compound, symmetry, case, functional, remark, result
rhombohedral Ga1 N1 Ti2, "R3m, rhombohedral", "(112̄0) surface, 7.4-Å-thick slab", BEEF-vdW, -, density of states within about 0.2 eV of the Fermi level 0.803 states/eV per atom
hexagonal C2 Nb4 P1 Sn1, "P6̄m2, hexagonal", -, SevenNet-l3i5 (machine-learned potential), -, energy of formation -0.64 eV per atom
HfMoGe, Pnma, "(100) surface, 10.4 Å film", SevenNet-0 (machine-learned potential), -, surface energy 2.31 J/m²
orthorhombic Au2 Co1 In3 Ni10, "Pmmm, orthorhombic", -, PET-OMat-S (machine-learned potential), -, shear modulus (Hill average) 59.54 GPa; Young's modulus (Hill average) 158.3 GPa; highest zone-centre vibration of the computed cell 267.4 cm⁻¹; energy of mixing from Ni5AuIn2 and Ni5AuCo2 in the I4/mmm structure 23.41 meV/atom; Poisson's ratio (Hill average) 0.330; longitudinal speed of sound in a polycrystal 4.679 km/s
orthorhombic Al1 In5, "Cmmm, orthorhombic", "neutral point defect V(Al), 36-atom simulation cell", optPBE-vdW, -, density of states within about 0.4 eV of the Fermi level 0.474 states/eV per atom
rhombohedral Fe3 Ge1 Sn1, "R3̄m, rhombohedral", "(101̄1) surface, 8.5-Å-thick slab", PBEsol, -, mean distance to the nearest neighbour 2.447 Å; distance between the film's outermost nuclei 7.459 Å; shortest distance between two atoms 2.359 Å
cubic Au1 Cu4 Gd1, "F4̄3m, cubic", "point defect Fe(Cu), 1 of 16 replaced", HSE06, doubtful: it includes the strain energy of another functional's geometry, substitution energy 0.76 eV
Sr3CaO4, Pm-3m, -, mBEEF, -, calculated widest gap near the Fermi level 4.054 eV; calculated gap between filled and empty levels 4.054 eV
TiCoSn, Pnma, "Pb substituting for Sn, 1 in 8", r²SCAN, -, substitution energy 0.78 eV
trigonal Cd3 Mg1 S6 Zn2, "P31m, trigonal", -, PBEsol, -, hole mass (harmonic mean over directions) 0.446 m_e; shear modulus (Hill average) 21.09 GPa; Young's modulus (Hill average) 57.06 GPa; elastic constant C11 91.78 GPa; elastic constant C12 52.11 GPa
orthorhombic Cu1 Ge1 Zr1, "Pnma, orthorhombic", "point defect Ti(Zr), 1 of 8 replaced", LDA, doubtful: it includes the strain energy of another functional's geometry, substitution energy 0.64 eV
tetragonal Ta3 Te2, "I4/mmm, tetragonal", "free-standing 2D crystal, 1 ML", r2SCAN+rVV10, doubtful: it includes the strain energy of another functional's geometry, energy of formation -0.20 eV per atom
orthorhombic As2 Pd7 Zr1, "Fmmm, orthorhombic", "point defect Pt(Pd) (12-fold site), 1 of 21 replaced", r²SCAN, -, density of states within about 0.4 eV of the Fermi level 0.417 states/eV per atom
tetragonal Ba1 Pd1 Si3, "I4mm, tetragonal", "(100) surface, 6.6-Å-thick slab", HISS, -, calculated band gap 0.00 eV
orthorhombic P3 Pd3 Sr2, "Immm, orthorhombic", -, HSE06, -, energy of formation -1.05 eV per atom
SnSi3CGe3, Amm2, "(010) surface, 8.2 Å film", HSE06, doubtful: it includes the strain energy of another functional's geometry, surface energy 0.41 J/m²
Ti2Ir3Sn2, R3m, "(11-20) surface, 8.8 Å film", PBEsol, -, work function 4.35 eV
hexagonal Ge2 Ni3 Sr1, "P6₃/mmc, hexagonal", "(101̄0) surface, 6.9-Å-thick slab", r²SCAN, -, surface energy 1.58 J/m²
monoclinic Ag2 Fr2 Hf1 Se4, "C2, monoclinic", "point defect Au(Ag) (site 1 of 2), 1 of 8 replaced", HSE06, -, calculated widest gap near the Fermi level 2.437 eV; calculated gap between filled and empty levels 2.437 eV
trigonal O6 Pb1 Sr1 Te1, "P312, trigonal", "neutral point defect Hᵢ, relative to the pure elements, supercell of 27 atoms", GAM, -, defect formation energy -0.35 eV
Zr3S, I-4, -, PBEsol, -, lowest optical phonon at the zone centre (negative if imaginary) 67.99 cm⁻¹
Ru2CoAl3, P4/nmm, "neutral Al-on-Ru antisite (site 2 of 2), 24-atom cell, from the pure elements", PBEsol, -, defect formation energy 0.27 eV
tetragonal Al1 Nb2 Ru3, "P4/mmm, tetragonal", "neutral point defect V(Ru) (8-fold site), 24-atom simulation cell", HSE06, -, density of states within about 0.4 eV of the Fermi level 0.329 states/eV per atom
monoclinic Ba3 Ca1 La2 Nb2 O12, "Pm, monoclinic", -, PBEsol, doubtful: the cell and its end members may not have kept one structure, energy of mixing from Ba2LaNbO6 and Ca2LaNbO6 in the C2/m structure 17.11 meV/atom
orthorhombic Al6 Rh5 Ru1, "Immm, orthorhombic", -, vdW-DF3-opt1, -, density of states within about 0.4 eV of the Fermi level 0.177 states/eV per atom
tetragonal Al2 Cu1 Ni2 Pt1, "P4mm, tetragonal", -, PBEsol, -, density of states within about 0.2 eV of the Fermi level 0.473 states/eV per atom; shear modulus (Hill average) 60.02 GPa; Young's modulus (Hill average) 162.7 GPa; elastic constant C11 206.4 GPa; elastic constant C12 173.3 GPa; elastic constant C13 176.0 GPa
HfRh2Cu, P4/mmm, "neutral O interstitial, 32-atom cell", r²SCAN, -, largest shift of a host atom 0.245 Å
BaH2I2O7, C2/c, "S substituting for O (site 4 of 4), 1 in 14", HSE06, -, calculated widest gap near the Fermi level 4.189 eV; calculated gap between filled and empty levels 4.189 eV
orthorhombic C1 N5 Nb4 Ta2, "Pmm2, orthorhombic", "point defect W(Ta) (next to 6 N), 1 of 8 replaced", PBEsol, -, density of states within about 0.4 eV of the Fermi level 0.260 states/eV per atom
rhombohedral Cd3 Hg1 Te8 Zn4, "R3m, rhombohedral", "point defect Ga(Zn) (site 2 of 4), 1 of 12 replaced", r²SCAN, -, substitution energy 1.13 eV
orthorhombic Co1 Ge3 Ni2 Pd1 Zr2, "Amm2, orthorhombic", -, PET-OMat-S (machine-learned potential), -, elastic Debye temperature 335.4 K
tetragonal Au1 Pt6 Sn1, "P4/mmm, tetragonal", "point defect Cu(Au), 1 of 4 replaced", r2SCAN+SOC, -, substitution energy -0.52 eV